First-principles data

DFT-PBEsol run on Ba3Hf2PbO9 (#164) finished: computed min. direct gap = 3.189 eV
DFT-HSE06 run on mercury indium selenide (#111) finished: lattice constant a = 5.840 Å, lattice constant c = 6.065 Å, crystallographic density D_x = 5.989 g/cc, average nearest-neighbour interatomic distance = 2.619 Å, average distance between Se and its 3 nearest neighbours = 2.631 Å; vs expt.: HgIn2Se4 (defect chalcopyrite, I-4): density = 6.3 g/cm³
DFT-HSE06 run on AgTlGeSe4 (I-4), on the lattice of AgInGeSe4 finished: computed min. direct gap = 1.145 eV
DFT-PBEsol run on HgZn3SeTe3 (#25), shear strain of +3.38% between the [100] and [010] directions finished: energy difference ΔE with respect to the unstrained lattice = 1.358 meV/atom, shear component of the stress tensor = 0.462 GPa